First-principles data

compound & space group & case & theory & remark & result \\
\hline
wurtzite gallium mononitride & - & Ca–Be complex (Ca$_{\mathrm{Ga}}$–Be$_{\mathrm{Ga}}$), charge -1, spin 1/2, about C1 symmetry, nucleus: N with 1 Be at 1.80 Å, 2 Ga at 1.96 to 1.98 Å and 1 Ca at 2.25 Å, with the most spin & DFT-HSE06 & - & ¹⁴N Fermi contact hyperfine constant 30.8 MHz; ¹⁴N anisotropic hyperfine constant b (A∥ = a + 2b) 36.8 MHz; quadrupolar coupling constant C$_{Q}$ for nitrogen-14 4.20 MHz; nuclear quadrupole coupling asymmetry η 0.31; net spin within the atom's Voronoi cell 0.784 electrons; N$_{s}$↑ − N$_{s}$↓ in the atom's PAW sphere 0.021 electrons \\
wurtzite aluminium nitride & P6$_{3}$mc, #186 & Zr–Si complex (Zr$_{\mathrm{Al}}$–Si$_{\mathrm{Al}}$), charge +1, spin 1/2, about C1 symmetry, nucleus: N with 3 Al at 1.86 to 1.88 Å and 1 Zr at 2.20 Å, 2.2 Å from the atom with the most spin & DD-PBE0 on HSE06 geometries & - & ¹⁴N Fermi contact hyperfine constant -2.33 MHz; ¹⁴N anisotropic hyperfine constant b (A∥ = a + 2b) 1.56 MHz; quadrupolar coupling constant C$_{Q}$ for nitrogen-14 0.46 MHz; net spin within the atom's Voronoi cell 0.049 electrons \\
Si2N2O & Cmc21 & Al on Si's site next to B on Si's site, charge +1, spin 3/2, about C1 symmetry, nucleus: N with 1 B at 1.66 Å and 2 Si at 1.81 to 1.82 Å, 2.58 Å from the atom with the most spin & DFT-HSE06 & - & ¹⁴N Fermi contact hyperfine constant 10.8 MHz; ¹⁴N anisotropic hyperfine constant b (A∥ = a + 2b) 12.2 MHz; quadrupolar coupling constant C$_{Q}$ for nitrogen-14 3.64 MHz; nuclear quadrupole coupling asymmetry η 0.08; net spin within the atom's Voronoi cell 0.785 electrons; N$_{s}$↑ − N$_{s}$↓ in the atom's PAW sphere 0.021 electrons \\
monoclinic HfO2 & P21/c & N on O's site next to S on O's site, charge 0, spin 1/2, on the O site with 4 Hf at a mean 2.20 Å and the O site with 3 Hf at a mean 2.08 Å, about C1 symmetry, nucleus: N with 4 Hf at 2.14 to 2.33 Å, part of the defect and with the most spin & DFT-HSE06 & this charge is never the stable one & ¹⁴N Fermi contact hyperfine constant 33.2 MHz; ¹⁴N anisotropic hyperfine constant b (A∥ = a + 2b) 21.9 MHz; quadrupolar coupling constant C$_{Q}$ for nitrogen-14 3.72 MHz; nuclear quadrupole coupling asymmetry η 0.08; net spin within the atom's Voronoi cell 0.449 electrons; N$_{s}$↑ − N$_{s}$↓ in the atom's PAW sphere 0.017 electrons \\
bixbyite diindium trioxide & Ia-3, #206 & Ti–N complex (Ti$_{\mathrm{In}}$–N$_{\mathrm{O}}$), charge +1, spin 1/2, on the In site with 6 O at a mean 2.19 Å, about C1 symmetry, nucleus: N with 1 Ti at 2.02 Å and 3 In at 2.21 to 2.50 Å, part of the defect and with the most spin & r²SCAN on HSE06 geometries & this charge is never the stable one; in a test radical the isotropic part was over 25% off the all-electron value & ¹⁴N Fermi contact hyperfine constant 47.2 MHz; ¹⁴N anisotropic hyperfine constant b (A∥ = a + 2b) 35.6 MHz \\
c-boron nitride & - & vacancy–C complex (V$_{\mathrm{B}}$–C$_{\mathrm{B}}$), charge 0, spin 1, about Cs symmetry, nucleus: N with 3 B at 1.51 to 1.52 Å, with the most spin & PBEsol on HSE06 geometries & - & ¹⁴N Fermi contact hyperfine constant 17.8 MHz; ¹⁴N anisotropic hyperfine constant b (A∥ = a + 2b) 12.2 MHz; quadrupolar coupling constant C$_{Q}$ for nitrogen-14 1.02 MHz; net spin within the atom's Voronoi cell 0.471 electrons \\
β-trisilicon tetranitride & P6$_{3}$/m, #176 & P–Mg complex (P$_{\mathrm{Si}}$–Mg$_{\mathrm{Si}}$), charge 0, spin 1/2, about C1 symmetry, nucleus: N with 1 P at 1.69 Å and 2 Si at 1.78 Å, 2.9 Å from the atom with the most spin & r²SCAN on HSE06 geometries & in a test radical the isotropic part was over 25% off the all-electron value & ¹⁴N Fermi contact hyperfine constant 3.88 MHz; ¹⁴N anisotropic hyperfine constant b (A∥ = a + 2b) 2.74 MHz \\
cubic yttrium sesquioxide & Ia-3, #206 & N–N complex (N$_{\mathrm{O}}$–N$_{\mathrm{O}}$), charge +1, spin 1/2, about C2 symmetry, nucleus: N with 1 N at 1.38 Å and 3 Y at 2.27 to 2.48 Å, part of the defect and with the most spin, mean of 2 alike & r²SCAN on HSE06 geometries & in a test radical the isotropic part was over 25% off the all-electron value & ¹⁴N Fermi contact hyperfine constant 25.4 MHz; ¹⁴N anisotropic hyperfine constant b (A∥ = a + 2b) 21.9 MHz \\